Computed values

VSi₂ (space group No. 139)
functional: RPA@PBEsol
remark: doubtful: it includes the strain energy of another functional's geometry
formation energy: -0.35 eV per atom
expt.: VSi2 (P6222): formation enthalpy = -30 kcal/mol (298 K)

La₂NaO₃H (space group No. 71)
functional: r2SCAN
formation energy: -2.56 eV per atom